Computed values

Calculations on NiAgAl$_{2}$ in Imm2 with DFT-PBEsol yield a formation energy per atom of -0.23 eV/atom.

Calculations on VCr in Imma with DFT-HSE06 yield a formation energy per atom of 0.39 eV/atom.

With rVV10, we obtain for HfSnZnN in Cmcm a formation energy per atom of -0.31 eV/atom.

Calculations on HgZn$_{3}$S$_{4}$ in Amm2 (ordered Ima2 structure) with DFT-PBEsol yield a formation energy per atom of -0.63 eV/atom.

With SevenNet-0 (machine-learned potential), we obtain for HfMoFe in Imma a formation energy per atom of -0.29 eV/atom.

With DFT-r2SCAN, we obtain for ScMo$_{2}$AlIn$_{3}$ in Cmmm (Cmmm configuration, 50% heteroatomic pairs) a formation energy per atom of -0.08 eV/atom.

Calculations on Fe$_{2}$CuPdTe$_{8}$ in C2/m with MACE-MPA-0 (machine-learned potential) yield a formation energy per atom of -0.16 eV/atom.

Calculations on MnFe$_{2}$Si$_{3}$ in Cmmm with PET-OMat-S (machine-learned potential) yield a formation energy per atom of -0.31 eV/atom.

Calculations on CuAlSe$_{2}$ in R3m with DFT-PBEsol yield a formation energy per atom of -0.52 eV/atom.

Calculations on ZrPt$_{2}$SSe$_{5}$ in P3m1 with DFT-HSE06 (remark: doubtful: it includes the strain energy of another functional's geometry) yield a formation energy per atom of -0.82 eV/atom.

Calculations on Pd$_{2}$B in I4/mcm with DFT-r2SCAN yield a formation energy per atom of -0.09 eV/atom.

Calculations on Ta2Se5 in Pmmn with rVV10 yield a formation energy per atom of -0.39 eV/atom.